Calculated properties

Crystal  Case  Theory  Remark  Result
amorphous multicomponent oxide with In, Ga and Zn cations in a mole ratio of 10:1:1  O atom (bonded to 3 In; 3.55 Å from the defect) at interstitial H (charge +1; as a hydroxyl; nearest metals Zn at 2.5 Å, In at 2.8 Å, In at 2.9 Å, In at 3.0 Å and In at 3.0 Å)  r²SCAN  such values missed their lab check; a learned potential made the glass; the structure isn't a minimum in HSE06; includes a lasting rearrangement of the glass  ¹⁷O quadrupolar coupling constant C_Q 3.55 MHz; electric field gradient asymmetry parameter 0.75
amorphous multicomponent oxide with In, Ga and Zn cations in a mole ratio of 3:1:1  O atom (bonded to 3 In and 1 Ga; 2.71 Å from the defect) at an O vacancy with one H 2.7 Å away (charge -1; as H on metal; the missing O was bonded to 4 In; the metals nearest to the vacant site are In at 1.9 Å, In at 2.3 Å, In at 2.6 Å, In at 2.7 Å and In at 2.8 Å)  LAK on r2SCAN geometries  such values missed their lab check; a learned potential made the glass; it may ionize in a larger cell; metals trap two of the electrons, and in HSE06 such forms are almost never as stable as charge +1  ¹⁷O quadrupolar coupling constant C_Q -2.76 MHz
amorphous Ga-Zn oxide (Ga:Zn = 1:5)  O atom (bonded to 1 Ga and 3 Zn at 1.87 to 2.04 Å), defect-free, quenched sample 7  HSE06 on r2SCAN geometries  such values missed their lab check; a learned potential made the glass; the sign means little, as η is near 1  ¹⁷O quadrupolar coupling constant C_Q -1.82 MHz
amorphous oxide of In and Ga in the atomic ratio 3:1  O atom (bonded to 2 In and 1 Ga at 1.85 to 2.13 Å) (the higher in coupling of 2 such), defect-free, melt-quenched sample 6  HSE06 on r2SCAN geometries  such values missed their lab check; a learned potential made the glass  ¹⁷O quadrupolar coupling constant C_Q 5.50 MHz
amorphous multicomponent oxide with In, Ga and Zn cations in a mole ratio of 2:1:3  O atom (bonded to 2 In, 1 Ga and 1 Zn; 3.93 Å from the defect) at interstitial H (charge +1; as a hydroxyl; nearest metals Zn at 2.4 Å, Zn at 2.4 Å, In at 2.5 Å, In at 2.6 Å and In at 2.7 Å)  r²SCAN  such values missed their lab check; a learned potential made the glass  ¹⁷O quadrupolar coupling constant C_Q -2.33 MHz; electric field gradient asymmetry parameter 0.57
amorphous In-Ga-Zn oxide (In:Ga:Zn = 2:1:2)  O atom (bonded to 2 In and 2 Zn at 2.03 to 2.22 Å), defect-free, quenched sample 5  HSE06 on r2SCAN geometries  such values missed their lab check; a learned potential made the glass; the sign means little, as η is near 1  ¹⁷O quadrupolar coupling constant C_Q -2.67 MHz
amorphous multicomponent oxide with In, Ga and Zn cations in a mole ratio of 2:3:1  O atom (bonded to 2 In and 1 Ga; 3.94 Å from the defect) at an O vacancy (charge +2; the missing O was bonded to 1 In and 2 Ga; nearest metals In at 2.0 Å, Ga at 2.3 Å, Ga at 2.5 Å, Ga at 3.5 Å and Ga at 3.7 Å)  LAK on r2SCAN geometries  such values missed their lab check; a learned potential made the glass; includes a lasting rearrangement of the glass; the sign means little, as η is near 1  ¹⁷O quadrupolar coupling constant C_Q 2.61 MHz
amorphous multicomponent oxide with In, Ga and Zn cations in a mole ratio of 3:2:1  O atom (bonded to 3 In; to 2 In and 1 Ga without the defect; 1.71 Å from the defect) at an O vacancy (charge +2; the missing O was bonded to 3 In and 1 Zn; nearest metals In at 2.3 Å, In at 2.3 Å, Zn at 2.5 Å, In at 2.5 Å and Ga at 3.4 Å)  HSE06 on r2SCAN geometries  such values missed their lab check; a learned potential made the glass; includes a lasting rearrangement of the glass  ¹⁷O quadrupolar coupling constant C_Q 4.70 MHz
amorphous In-Ga oxide (In:Ga = 1:2)  O atom (bonded to 1 In and 3 Ga; 3.09 Å from the defect) at an O vacancy (charge +2; the missing O was bonded to 2 In and 1 Ga; nearest metals Ga at 2.0 Å, In at 2.1 Å, In at 2.5 Å, In at 3.0 Å and In at 3.2 Å)  LAK on r2SCAN geometries  such values missed their lab check; a learned potential made the glass  ¹⁷O quadrupolar coupling constant C_Q -3.21 MHz
In2O3 (amorphous)  O atom (bonded to 4 In at 2.06 to 2.37 Å), defect-free, melt-quenched sample 6  HSE06 on r2SCAN geometries  such values missed their lab check; a learned potential made the glass  ¹⁷O quadrupolar coupling constant C_Q 2.30 MHz
amorphous oxide of In and Ga in the atomic ratio 1:1  O atom (bonded to 3 In and 1 Ga; to 2 In and 1 Ga without the defect; 2.97 Å from the defect) at interstitial H (charge -1; as a hydroxyl; nearest metals Ga at 2.6 Å, In at 2.7 Å, In at 2.9 Å, In at 2.9 Å and Ga at 2.9 Å)  HSE06 on r2SCAN geometries  such values missed their lab check; a learned potential made the glass; metals trap two of the electrons, and in HSE06 such forms are almost never as stable as charge +1  ¹⁷O quadrupolar coupling constant C_Q 2.35 MHz
amorphous multicomponent oxide with In, Ga and Zn cations in a mole ratio of 1:3:2  O atom (bonded to 1 In, 1 Ga and 2 Zn; 2.63 Å from the defect) at interstitial H (charge -1; as H on metal; nearest metals Ga at 1.8 Å, In at 2.1 Å, Ga at 2.5 Å, Zn at 2.6 Å and Ga at 2.6 Å)  LAK on r2SCAN geometries  such values missed their lab check; a learned potential made the glass; usually not the lowest form at this charge  ¹⁷O quadrupolar coupling constant C_Q 1.76 MHz